When BaAg2SiTe2S2 in C2 is calculated with r2SCAN+rVV10, the 4d orbital population per Ag atom (occupied states) is 9.9, the centre of gravity of the occupied Ag 4d states with respect to the top of the valence band is -4.22 eV, the 5p orbital population per Ba atom (occupied states) is 6.0, the centre of gravity of the occupied Ba 5p states with respect to the top of the valence band is -13.53 eV, the 3p orbital population per Si atom (occupied states) is 2.3 and the 5s orbital population per Te atom (occupied states) is 1.8.

We ran hybrid DFT (HSE06) on C11H13NO2 in C2, no. 5 and found that its computed smallest valence-to-conduction band separation at the same k-point is 4.27 eV and its computed band gap in the presence of spin-orbit coupling is 4.11 eV.

When Sr2Ag2BiP in P3m1 is calculated with r2SCAN+rVV10 (remark: metallic, and in good metals electrons carry most of the heat), the Pugh's ratio B/G is 1.65, the vl is 3.65 km/s, the vt is 2.12 km/s, the average sound velocity is 2.35 km/s, the Debye temperature is 235 K and the κ_min is 0.50 W/m-K.

When In3Hf in I4/mmm, no. 139 is calculated with DFT (r2SCAN), the principal component of the electric field gradient at the hafnium site is -5.70 ×10²¹ V/m², the hafnium electric field gradient (EFG) asymmetry parameter is 0.00, the Hf quadrupolar coupling constant CQ (absolute value) is 464 MHz and the maximum hafnium nuclear quadrupole resonance (NQR) frequency is 99.5 MHz.

When YMgNi2Ge2 in P-3m1 is calculated with DFT (r2SCAN), the average net Bader charge per Y atom is 1.73 e, the average net Bader charge per Mg atom is 1.61 e, the average net Bader charge per Ni atom is -0.71 e and the average net Bader charge per Ge atom is -0.96 e.

When OsSe2Br12 in C2/m is calculated with r2SCAN+rVV10, the modulus of rigidity is 5.4 GPa, the Young's modulus is 14.1 GPa, the Poisson's ratio is 0.31, the theoretical density is 4.75 g/cc, the bulk modulus is 12.2 GPa and the universal anisotropy is 4.4.

We ran DFT (r2SCAN) on Au4Ca3Si2 in C2/m, no. 12 and found that its real part ε1 of the complex permittivity for 633 nm light is -6.3 and its ε2 at 633 nm is 14.

We ran r2SCAN+rVV10 on NbRb2I5Br in I4mm, no. 107 and found that its magnitude of the Nb spin magnetic moment with spin-orbit coupling is 0.67 μB.

When AlGa4Au3Y2 in P-4m2, no. 115 is calculated with DFT (r2SCAN), the 450 nm reflectance is 49 %, the 550 nm reflectance is 54 %, the 633 nm reflectance is 55 % and the 650 nm reflectance is 56 %.

When Pt7Ce2Si4 in Pnma, no. 62 is calculated with DFT (r2SCAN), the magnitude of the Ce spin magnetic moment with spin-orbit coupling is 0.82 μB.

We ran DFT (r2SCAN) on Ga3AuMg3 in C2/m, no. 12 and found that its plasma energy ħω_p is 5.31 eV, its rms electron group velocity at EF is 8.63 ×10⁵ m/s, its ρ0λ product is 16.4 ×10⁻¹⁶ Ω m², its smallest principal plasma frequency is 3.95 eV, its plasma frequency along the direction where it is highest is 7.02 eV and its ρ × λ (best axis) is 10.4 ×10⁻¹⁶ Ω m².

When Na2Sn2S3 in Cm is calculated with r2SCAN+rVV10, the hole DOS effective mass is 1.5 m₀, the effective density of states for holes at T = 300 K is 4.4e+19 cm^-3 and the splitting of the top two valence bands is 1.08 eV.

We ran DFT (r2SCAN) on MnZnSrSe3 in Cmcm, no. 63 and found that its principal component of the electric field gradient at the strontium site is -2.14 ×10²¹ V/m², its strontium electric field gradient (EFG) asymmetry parameter is 0.02, its Sr quadrupolar coupling constant CQ (absolute value) is 15.8 MHz, its maximum strontium nuclear quadrupole resonance (NQR) frequency is 2.64 MHz, its principal component of the electric field gradient at the zinc site is 2.30 ×10²¹ V/m² and its zinc electric field gradient (EFG) asymmetry parameter is 0.98.

When Rb2P3 in Fmmm, no. 69 is calculated with r2SCAN+rVV10, the first-neighbor distance r(P–P) is 2.15 Å and the nearest-neighbour Rb–P distance is 3.44 Å.

When Al14Ru in P42/mnm, no. 136 is calculated with DFT (r2SCAN), the principal component of the electric field gradient at the ruthenium site is 1.37 ×10²¹ V/m², the ruthenium electric field gradient (EFG) asymmetry parameter is 0.30, the Ru quadrupolar coupling constant CQ (absolute value) is 15.3 MHz and the maximum ruthenium nuclear quadrupole resonance (NQR) frequency is 4.50 MHz.

When C9H18N2O4 in P21, no. 4 is calculated with r2SCAN+rVV10 shifted to the HSE06 gap, the threshold energy for direct absorption of 1 per micrometer is 6.38 eV, the computed blueshift of the absorption onset from the bandgap is 0.20 eV, the threshold energy for direct absorption of 10 per micrometer is 6.48 eV, the α at 589 nm (direct transitions only) is 0.00 per μm and the limiting efficiency of a 0.5-micrometre-thick solar cell based on the direct absorption spectrum is 0.0 %.

When AuPdHf in Cmmm, no. 65 is calculated with DFT (r2SCAN), the computed band gap in the presence of spin-orbit coupling is 0.00 eV.

When SrKPS4 in Pnma, no. 62 is calculated with r2SCAN+rVV10, the b-axis hole effective mass is 0.48 m₀, the hole effective mass along [001] is 4.2 m₀ and the hole eff. mass (a direction) is 12 m₀.

When ThCsSe2 in P63/mmc, no. 194 is calculated with r2SCAN+rVV10, the ΔHf is -1.78 eV atom⁻¹.

When AmYbO4 in R-3m, no. 166 is calculated with DFT (r2SCAN), the magnitude of the Yb spin magnetic moment with spin-orbit coupling is 0.85 μB, the magnitude of the Am spin magnetic moment with spin-orbit coupling is 3.93 μB, the magnitude of the O spin magnetic moment with spin-orbit coupling is 0.17 μB and the total spin moment M_spin with spin–orbit coupling (SOC) is 2.94 μB per formula unit.

When NbHfSc2O in P4/mmm, no. 123 is calculated with DFT (r2SCAN), the Hf quadrupolar coupling constant CQ (absolute value) is 115 MHz, the maximum hafnium nuclear quadrupole resonance (NQR) frequency is 24.6 MHz, the principal component of the electric field gradient at the niobium site is 1.43 ×10²¹ V/m², the niobium electric field gradient (EFG) asymmetry parameter is 0.00, the Nb quadrupolar coupling constant CQ (absolute value) is 11.0 MHz and the maximum niobium nuclear quadrupole resonance (NQR) frequency is 1.84 MHz.

When C5H7N5O2S in P21/c, no. 14 is calculated with r2SCAN+rVV10, the average net Bader charge per C atom is 0.36 e, the average net Bader charge per H atom is 0.06 e, the average net Bader charge per O atom is -1.36 e, the average net Bader charge per N atom is -0.63 e and the average net Bader charge per S atom is 3.63 e.

We ran r2SCAN+rVV10 on Sr3GeCl2 in Immm and found that its average net Bader charge per Sr atom is 1.42 e, its average net Bader charge per Ge atom is -2.39 e and its average net Bader charge per Cl atom is -0.94 e.

When seligmannite (CuPbAsS3) is calculated with DFT (r2SCAN), the electron DOS effective mass is 0.84 m₀, the effective DOS Nc (T = 300 K) is 1.9e+19 cm^-3, the energy of the next conduction band above the lowest one is 0.17 eV, the hole effective mass is 0.95 m₀, the hole DOS effective mass is 1.2 m₀ and the effective density of states for holes at T = 300 K is 3.5e+19 cm^-3.